Computed values

YPtSn (Pnma), r2SCAN structure, axes b < a < c by LAK + Boltzmann transport with a constant mean free path (remark: the same calculation in r2SCAN missed its lab check; so anisotropic that a polycrystal's value can lie far from the mean) -> Hall carrier density at 295 K from the absolute value of the average Hall coefficient 2.66 ×10²² cm⁻³, Hall-effect mobility at 295 K per nm of carrier mean free path 1.24 cm² V⁻¹ s⁻¹
N-Si2 dangling bond near the polar GaN/Si$_{3}$N$_{4}$ interfaces, 2.7 Å into the amorphous Si3N4 from interface 1, the Ga face, (0001), of GaN against Si3N4, total charge 0, reaction: N• + H2 → N-H + H by HSE06 + transition-state theory with a kT/h prefactor (remark: one path at one site in one model; the bonds that change differ from those named; the released atom ends up bonded, not free; not checked against measurements) -> order of magnitude, log10(k/s⁻¹), of the forward rate with zero-point vibrational energy correction at 125 °C 8.7, order of magnitude, log10(k/s⁻¹), of the forward rate with zero-point vibrational energy correction at 400 °C 10.6, log10 of the reverse-reaction rate per second with zero-point vibrational energy correction, 125 °C -10.5, log10 of the reverse-reaction rate per second with zero-point vibrational energy correction, 400 °C -0.7
GaP (F-43m), slip by 1/2[1-10] on (111), in the shuffle set by LDA on r2SCAN geometries (remark: not checked against measurements) -> unstable SFE with out-of-plane relaxation only 1435 mJ/m²
tungstenite (tungsten disulfide) (P6$_{3}$/mmc), Al interstitial by DD-RSH-CAM (remark: a lower state may be missing; this method missed its lab check on levels) -> ZPL energy for electron capture by the +2 charge state 1.28 eV, relaxation energy for electron capture in charge state +2 0.04 eV, E$_{em}$ (radiative e⁻ capture, initial charge +2) 1.24 eV, PL band width W(300 K) for electron capture by the +2 state 0.11 eV
gaseous AlH2(NMe2), name: (dimethylamido)dihydridoaluminium by binary-encounter-Bethe (BEB) theory on Hartree-Fock orbitals with an ωB97M-V threshold (remark: not checked against measurements) -> total cross section for ionization by electron impact at 70 eV 11.6 Å², total cross section for ionization by electron impact at 100 eV 11.1 Å², total cross section for ionization by electron impact at 200 eV 8.62 Å², total cross section for ionization by electron impact at 500 eV 4.97 Å², total cross section for ionization by electron impact at 1000 eV 2.99 Å²
Mo3Si (Pm-3n), W on Mo's site by r2SCAN + defect scattering theory (remark: not checked against measurements; spin-orbit coupling would change it) -> residual resistivity per atomic percent in the dilute limit 0.126 μΩ cm per at.%
amorphous Ga-Zn-O with Ga:Zn = 1:5, O atom (bonded to 1 Ga and 3 Zn at 1.87 to 2.03 Å), defect-free quenched configuration #1 by DFT (r2SCAN) (remark: such values missed their lab check; a learned potential made the glass; the sign means little, as η is near 1) -> ¹⁷O quadrupolar coupling constant C_Q 2.51 MHz, η$_{Q}$ 0.97
amorphous HfOF2, ligand transfer F* + Hhfac → hfac* + HF, which hands hfac to a top Hf atom (originally bonded to 6 F), 1.39 nm² cell by HSE06-D3(BJ)//r2SCAN+rVV10 (remark: not checked against measurements; one site of one small amorphous model) -> initial-state adsorption energy E$_{ads}$ (negative values indicate binding) -1.62 eV, ΔE$_{rxn}$ (separated reactants → separated products) -0.10 eV, ΔE$_{rxn}$ (separated reactants → adsorbed products, before desorption) -0.49 eV, product desorption energy 0.40 eV, overall reaction energy for the lowest-energy surface structure found, separated reactants to separated products -0.31 eV
melt-quenched amorphous InGaZnO$_{4}$ (quench rate 3 K/ps), 24 Zn atoms, defect-free quenched configuration #2 by DFT (r2SCAN) (remark: not checked against measurements; a learned potential made the glass) -> Zn 1s XPS binding energy shift from the all-Zn average (initial-state approximation, mean of the 20 sites coordinated to 4 O) -0.01 eV, Zn 1s XPS binding energy shift from the all-Zn average (initial-state approximation, mean of the 4 sites coordinated to 5 O) 0.03 eV
amorphous multicomponent oxide with In, Ga and Zn cations in a mole ratio of 5:1:6, O atom (bonded to 2 In, 1 Ga and 1 Zn; 3.94 Å from the defect) at an O vacancy holding one H (charge -1; as H on metal; the missing O was bonded to 1 In and 3 Zn; nearest metals Zn at 1.6 Å, Zn at 1.8 Å, In at 2.0 Å, Zn at 2.2 Å and Zn at 3.1 Å) by LAK on r2SCAN geometries (remark: such values missed their lab check; a learned potential made the glass; it may ionize in a larger cell; metals trap two of the electrons, and in HSE06 such forms are almost never as stable as charge +1) -> ¹⁷O quadrupolar coupling constant C_Q 3.23 MHz
In on Si's site near the interface of HfO2/SiO2 on Si0.75Ge0.25(001) strained to Si, d = 3.0 Å into Si$_{0.75}$Ge$_{0.25}$, measured from interface 1 (SiO$_{2}$ on the upper (001) face of Si$_{0.75}$Ge$_{0.25}$) by hybrid DFT (HSE06) (remark: one site in one model; this method missed its lab check) -> energy of the 0/-1 transition level relative to the valence-band edge of Si$_{0.75}$Ge$_{0.25}$ 0.13 eV
single Al atom on free-standing ML 1H-WSe$_{2}$ with one empty Se column by HSE06+rVV10 on r2SCAN+rVV10 geometries (remark: not checked against measurements; assumes that the spin changes freely) -> permeation barrier across the sheet, referenced to the landing site 1.87 eV
gallium-doped SiGe (F-43m) with a dopant concentration of 8.7×10²⁰ atoms/cm³ (3.7% of the germanium replaced), ordered-alloy model without spin-orbit coupling, periodic arrangement of neutral dopant atoms, undoped bulk r2SCAN cell dimensions by TASK on r2SCAN geometries (remark: the same calculation in HSE06 missed its lab check) -> m*$_{opt}$ (holes) 0.301 m_0, intraband plasma frequency 1.99 eV
Σ19 (532)[$\bar{1}$11] symmetric tilt grain boundary in fcc Ag by DFT (r2SCAN) -> r$_{void}$,max (void center to nearest nucleus) 2.33 Å
diamond cubic silicon (Fd$\bar{3}$m), B interstitial, charge +1, atom: B with 5 Si at 2.02 to 2.25 Å, part of the defect by PBEsol ΔSCF on r2SCAN geometries (remark: such values missed their lab check, which had only other elements; one k-point can split like atoms by about 0.3 eV) -> B 1s binding energy minus that of boron substituting for silicon in charge state -1 1.61 eV
oxygen vacancy in amorphous indium–gallium oxide (In:Ga atomic ratio 2:1), model 1 (180 atoms/cell) by HSE06 (relaxed in HSE06) + transition-state theory with r2SCAN prefactors (remark: a learned potential made the glass; not checked against measurements) -> log10 of the defect diffusion coefficient in cm²/s for charge state +2 at 100 °C -17.3, log10 of the defect diffusion coefficient in cm²/s for charge state +2 at 200 °C -13.8, log10 of the defect diffusion coefficient in cm²/s for charge state +2 at 300 °C -11.5, log10 of the defect diffusion coefficient in cm²/s for charge state +2 at 400 °C -9.8